DFT results

At the DFT-r2SCAN level, TaFe4Pt (space group #216) shows a permittivity at 633 nm (ε1) of -0.76.
According to DFT-r2SCAN, YRh4B4 (space group #137) has a permittivity at 633 nm (ε1) of 0.12.